Calculated properties

MnFe2O4 (manganese ferrite) (space group Pm, monoclinic) by r²SCAN+U -> net spin moment 0.7 μ_B/atom [experiment: MnFe2O4 (spinel, Fd-3m): saturation moment per atom = 0.693 μB]
Bi (bismuth) (space group I4/mcm, tetragonal) by PBEsol -> net spin moment 0.0 μ_B/atom
chalcopyrite CdSiAs2 (space group I-42d) by HSE06 -> net spin moment 0.0 μ_B/atom
VIrBi2Te6 (space group R-3m, rhombohedral) by r²SCAN+rVV10 -> net spin moment 0.3 μ_B/atom
CrIn3O6 (space group R-3, rhombohedral) by r²SCAN+U (remark: the magnetic order is undecided) -> net spin moment 0.0 μ_B/atom
Co2Fe12P7 (space group P-6, hexagonal) by r2SCAN -> net spin moment 1.0 μ_B/atom
VRu2O4F2 (space group P42/mnm, tetragonal) by r²SCAN+U -> net spin moment 0.1 μ_B/atom
Co8Th3La (space group P-4m2, tetragonal) by r2SCAN -> net spin moment 0.7 μ_B/atom